Q: What does AM05 give for Pd6TeSe5 (space group R32) (remark: doubtful: it includes the strain energy of another functional's geometry)?
A: The energy relative to the composition-weighted average of PdSe and PdTe in their P63/mmc forms is 7.976 meV/atom.